{"formula": "wurtzite-phase Al0.67Sc0.33N (0001) layer between two grounded Ru (0001) contacts", "case": "8 cation planes thick, ordered alloy with zigzag chains of the rarer cation, hcp Ru strained to fit the film, abrupt single-domain model, with 1/3 N removed for each outermost cation at its top interface, polarized toward the top interface, planes counted from the interface that the polarization points away from", "xc": "r²SCAN+rVV10", "remark": "not checked against measurements", "mean Bader charge per cation in cation plane 1 [e]": 2.20, "mean Bader charge per cation in cation plane 2 [e]": 2.23, "mean Bader charge per cation in cation plane 3 [e]": 2.23, "mean Bader charge per cation in cation plane 4 [e]": 2.23, "mean Bader charge per cation in cation plane 5 [e]": 2.23, "mean Bader charge per cation in cation plane 6 [e]": 2.23}
{"formula": "a shorted capacitor of wurtzite Al0.67Sc0.33N (0001) between Mo(110) electrodes", "case": "8 cation planes thick, ordered alloy with zigzag chains of the rarer cation, bcc Mo strained to fit the film, single domain, with Ti in place of the metal of the electrode's first plane at its top interface, polarized away from the top interface, planes counted from the interface that the polarization points away from", "xc": "r²SCAN+rVV10", "remark": "not checked against measurements", "mean Bader charge per cation in cation plane 1 [e]": 2.15, "mean Bader charge per cation in cation plane 2 [e]": 2.22, "mean Bader charge per cation in cation plane 3 [e]": 2.23, "mean Bader charge per cation in cation plane 4 [e]": 2.22, "mean Bader charge per cation in cation plane 5 [e]": 2.22, "mean Bader charge per cation in cation plane 6 [e]": 2.22}
{"formula": "(001)-oriented polar orthorhombic HfO2 (space group Pca2_1) between short-circuited oxygen-terminated IrO2(100) electrodes", "case": "8 cation planes thick, rutile IrO2 strained to fit the film, abrupt single-domain model, polarization counted from cubic fluorite, polarized from bottom to top, with one O moved from the film's outermost layer into the electrode at the bottom interface, one per 79 Å², neutral cell, planes counted from the interface that the polarization points away from", "xc": "r²SCAN+rVV10", "remark": "not checked against measurements; the electrode is strained by up to 5.1%; the film became distorted at an interface", "mean Bader charge per cation in cation plane 1 [e]": 2.63, "mean Bader charge per cation in cation plane 2 [e]": 2.65, "mean Bader charge per cation in cation plane 3 [e]": 2.66, "mean Bader charge per cation in cation plane 4 [e]": 2.66, "mean Bader charge per cation in cation plane 5 [e]": 2.66, "mean Bader charge per cation in cation plane 6 [e]": 2.65}